Calculated properties

- rubidium fluoride RbF3 (Pa-3, No. 205), treated as non-magnetic: DFT (r2SCAN) density 2.96 g/cc, cohesive energy 2.40 eV/atom
- intermetallic La2Pd2Sn (P4/mbm, No. 127): DFT (PBE) density 8.07 g/cc, energy above the convex hull of competing phases -17 meV atom⁻¹, cohesive energy 4.72 eV/atom, DOS(E_F) 0.60 per eV per atom